Compound, Functional, Remark, Result
"hydroxylated α-Al2O3(1-102), with 4.1 terminal OH and 4.1 bridging OH per nm²", r2SCAN+rVV10, "a thin slab's edges, which may be those of its other face", energy of the top of the valence band relative to the vacuum level -6.54 eV; E_CBM (vs. vacuum) -1.33 eV
"dried amorphous SiO2, with strained, exposed Si and 1.4 free OH per nm²", HSE06//r2SCAN+rVV10, "one small patch, and a learned potential made the glass; the surface is metastable, as it has a lower form; a thin slab's edges, which may be those of its other face", energy of the top of the valence band relative to the vacuum level -8.93 eV; E_CBM (vs. vacuum) -2.01 eV
free-standing monolayer ZrNCl (β), rev-vdW-DF2, such values missed their lab check, E_V relative to E_vac -6.88 eV
"Si(111), with one OH on each top Si atom", r2SCAN+rVV10, "an idealized termination; a thin slab's edges, which may be those of its other face", energy of the top of the valence band relative to the vacuum level -4.35 eV; E_CBM (vs. vacuum) -3.26 eV
bare anatase TiO2(101), HSE06//r2SCAN+rVV10, "a thin slab's edges, which may be those of its other face", energy of the top of the valence band relative to the vacuum level -8.46 eV; E_CBM (vs. vacuum) -4.55 eV
"fluorinated monoclinic HfO2(-111), with 18.3 F per nm²", r2SCAN+rVV10, "the surface is metastable, as it has a lower form; a thin slab's edges, which may be those of its other face", energy of the top of the valence band relative to the vacuum level -9.66 eV; E_CBM (vs. vacuum) -4.52 eV
"Ge(111), with one Cl on each top Ge atom", HSE06//r2SCAN+rVV10, "a thin slab's edges, which may be those of its other face", energy of the top of the valence band relative to the vacuum level -6.37 eV; E_CBM (vs. vacuum) -5.29 eV
free-standing monolayer MoS2 (2H) under 4% biaxial tension, r2SCAN+rVV10 + spin-orbit coupling, such values missed their lab check, E_V relative to E_vac -5.90 eV
bare rutile GeO2(110), r2SCAN+rVV10, "a thin slab's edges, which may be those of its other face", energy of the top of the valence band relative to the vacuum level -8.26 eV; E_CBM (vs. vacuum) -5.97 eV
"hydroxylated wurtzite ZnO(0001), with 5.6 bridging OH per nm²", HSE06//r2SCAN+rVV10, "the slab has an unscreened polarization field; a thin slab's edges, which may be those of its other face", energy of the top of the valence band relative to the vacuum level -4.99 eV; E_CBM (vs. vacuum) -2.13 eV
"fluorinated hexagonal La2O3(0001), with 15.0 F per nm²", r2SCAN+rVV10, "one of several forms of this termination; the surface is metastable, as it has a lower form; a thin slab's edges, which may be those of its other face", energy of the top of the valence band relative to the vacuum level -6.81 eV; E_CBM (vs. vacuum) -2.62 eV